When a Ge substitutional on Si in 4H-carborundum (polytype 4H, site Si_h, defect charge q = 0, defect conc. 1E20/cm3, directional avg.) is calculated with HSE06 (partly with r²SCAN force constants) + T-matrix and Boltzmann transport (remark: the same calculation in r2SCAN missed its lab check), the lattice thermal conductivity κ$_L$ at 200 K is 407 W/mK, the lattice thermal conductivity κ$_L$ at 400 K is 170 W/mK and the lattice thermal conductivity κ$_L$ at 600 K is 113 W/mK.